Simulation summary

* LiNbRhIn (space group #216): HSE06, on the structure from r2SCAN, of the electrons alone refractive index n (HSE06) 4.760, Δn (HSE06) 0.000
* LiBe₂(BO₃)F₂ (space group #155): HSE06, on the structure from r2SCAN+rVV10, of the electrons alone, at long wavelengths refractive index n (HSE06) 1.328, Δn (HSE06) 0.091
* K₂Hg₃Sn₂F₁₂ (space group #12): HSE06, on the structure from r2SCAN, of the electrons alone, at long wavelengths refractive index n (HSE06) 1.688, Δn (HSE06) 0.376
* HgAlS2 (space group Pbam): HSE06, on the structure from r2SCAN+rVV10, of the electrons alone, at long wavelengths refractive index n (HSE06) 2.425, Δn (HSE06) 0.276
* cesium lanthanum double tungstate (CsLaW₂O₈) (space group #164): HSE06, on the structure from r2SCAN, of the electrons alone, at long wavelengths refractive index n (HSE06) 1.604, Δn (HSE06) 0.032
* KNa₂B₃O₆ (space group #15): HSE06, on the structure from r2SCAN, of the electrons alone, at long wavelengths refractive index n (HSE06) 1.518, Δn (HSE06) 0.110
* K₂ThAs₂O₆ (space group #166): HSE06, on the structure from r2SCANh, of the electrons alone, at long wavelengths refractive index n (HSE06) 1.786, Δn (HSE06) 0.226
* Na₂Be(N₃)N (space group #41): HSE06, on the structure from r2SCAN, of the electrons alone, at long wavelengths refractive index n (HSE06) 1.753, Δn (HSE06) 0.246
* LuAP (LuAlO₃) (space group #161): HSE06, on the structure from r2SCAN, of the electrons alone, at long wavelengths refractive index n (HSE06) 1.924, Δn (HSE06) 0.036 [expt.: LuAlO3 (Pnma): refractive index = 1.94 (298 K, Ce-activated)]
* Rb3Lu(PO4)2 (space group P-3): HSE06, on the structure from r2SCAN, of the electrons alone, at long wavelengths refractive index n (HSE06) 1.613, Δn (HSE06) 0.035
* thorium dioxide (ThO₂) (space group #225): HSE06, on the structure from r2SCAN, of the electrons alone, at long wavelengths refractive index n (HSE06) 2.065, Δn (HSE06) 0.000 [expt.: refractive index = 2.15 (fluorite)]
* Ba₂Ca(BO₃)₂ (space group #166): HSE06, on the structure from r2SCAN, of the electrons alone, at long wavelengths refractive index n (HSE06) 1.768, Δn (HSE06) 0.123
* zircon-type ScAsO4 (space group I41/amd): HSE06, on the structure from r2SCAN, of the electrons alone, at long wavelengths refractive index n (HSE06) 1.891, Δn (HSE06) 0.135
* Rb3LuGe3O9 (space group P1): HSE06, on the structure from r2SCAN, of the electrons alone, at long wavelengths refractive index n (HSE06) 1.651, Δn (HSE06) 0.019
* KLiSiF₆ (space group #149): HSE06, on the structure from r2SCAN+rVV10, of the electrons alone, at long wavelengths refractive index n (HSE06) 1.332, Δn (HSE06) 0.005
* KNaAl2Si2O8 (space group P1): HSE06, on the structure from r2SCAN, of the electrons alone, at long wavelengths refractive index n (HSE06) 1.523, Δn (HSE06) 0.009